r2SCAN with semicore states predicts that an In atom (bonded to 6 O at 2.08 to 2.41 Å) in amorphous In-Ga-Zn-O (In:Ga:Zn = 5:1:3) (melt-quench model no. 1, without defects) (remark: such values missed their lab check, which had only other elements; a learned potential made the glass) has an indium-115 quadrupolar coupling C_Q of 294 MHz.
optB88-vdW//r2SCAN+rVV10 gives the reaction HfCp(NMe2)3 → C11H22HfN3* + H* (by C-H scission; HfCp(NMe2)3 = (cyclopentadienyl)tris(dimethylamido)hafnium) at a full inhibitor layer of butyl(dimethylamino)dimethylsilane (bound by SiMe2(nBu)(NMe2) → SiC8H20N* + ½ H2; 2.0 per nm²) on bare (110) face of tungsten (1.48 nm² supercell) (remark: not checked against measurements; a product has no bond to the surface, and might desorb) a ΔE_r for forming the adsorbed products from the non-interacting reactants of -0.19 eV.
HISS predicts that a palladium-on-silicon substitution in 4H-silicon carbide in P63mc, No. 186 (at the h site of Si, total magnetic moment 1 μ_B for q = +1 and 2 μ_B for q = 0) (remark: from an extrapolated curve; such barriers missed their lab check, and real ones can be far lower) has a classical activation energy for hole capture at charge 0, from the CC diagram of 0.54 eV.
RPBE//rev-vdW-DF2 gives H2 on Ni/Si-terminated NiSi(111) with 5.2 preadsorbed H atoms/nm² (surface cell area 1.16 nm²) (remark: the same calculation in rev-vdW-DF2 missed its lab check on clean surfaces; the search may have missed a lower arrangement of the layer; it binds differently on the clean surface) a change in adsorption energy relative to the clean surface (positive = weaker binding) of 0.11 eV.
ωB97M-V//ωB97X-D3(BJ) predicts that gaseous RuOBr2 (name: dibromooxoruthenium) (remark: a ground state's spin is unsure) has a spin degeneracy of the electronic ground state of 1.
HSE06 ΔSCF gives an Al atom (bonded to 3 O at 1.72 to 1.74 Å and 1 N at 2.00 Å; bonded to the added N; 3.8 Å into the amorphous Al2O3 from the interface) at an O vacancy with added N (charge +3; spin moment 2 μB; 2.2 Å into the amorphous Al2O3 from the interface) in a stack of amorphous Al2O3/amorphous InGaZnO4 heterostructure (remark: atoms' shifts narrowly missed their lab check; one small model of the interface; the mean of any spin-split line; includes a wider rearrangement of the stack; atoms move off their sites; the frozen core made Al's shifts 12% off in test molecules) an Al 2p binding energy shift relative to the average inside the defect-free amorphous Al2O3 of 0.93 eV.
RPBE-D3//r2SCAN+rVV10 gives SiH3(NMe2) adsorbed on Si0.5Ge0.5(100)-(2×1), with one Cl on each dimer atom (coverage 0.82 per nm², intact) (remark: not checked against measurements; one random arrangement of the alloy) an E_ads (negative for stable adsorption) of -0.31 eV.
LDA gives wurtzite-type AlN with zinc substituted on 8.33% and silicon on 8.33% of the cation sites (stress-free, one Al40Zn4Si4N48 SQS, homogeneous ferroelectric reversal along the path through the layered-hexagonal nonpolar reference) (remark: the same calculation in r2SCAN+rVV10 missed its lab check; real films switch at far lower fields) a forward intrinsic coercive field (maximum-slope estimate from the switching path) of 30.0 MV/cm and an E_c (intrinsic, max. path slope, backward) of 30.7 MV/cm.
PBE0-D3(BJ)//ωB97X-D3(BJ) gives the gas-phase dissociative electron attachment e⁻ + HfCp2(NH2) → HfCp(NH2) + Cp⁻ (remark: not checked against measurements) an E_th (thermochemical, 0 K) of 2.93 eV.
r2SCAN+rVV10 gives substitutional Ga on the N site (Ga_N) in freestanding monolayer h-BN (remark: a further charge may be stable) a stable charge state at midgap Fermi level of 0.00 e.
LAK on r2SCAN geometries gives a Zn atom (neighbours O at 1.91, 1.98 and 2.05 Å; H at 1.65 Å; nearest metal Ga at 3.03 Å; 1.65 Å from the defect) at interstitial H (charge -1; as H on metal; nearest metals Zn at 1.7 Å, Zn at 1.7 Å, Zn at 2.4 Å, Zn at 3.1 Å and In at 3.1 Å) in amorphous In-Ga-Zn oxide (In:Ga:Zn = 1:3:2) (remark: such values missed their lab check; a learned potential made the glass; usually not the lowest form at this charge; the sign means little, as η is near 1) a C_Q(⁶⁷Zn) of -20.5 MHz and an EFG asymmetry parameter η of 1.
CCSD(T)//PBE0-D3(BJ) predicts that the gas-phase reaction TaF4(hmds) → TaF4 + hmds (hmds: bis(trimethylsilyl)amido) (remark: not checked against measurements) has a bond dissociation enthalpy at 298 K of 451.3 kJ/mol.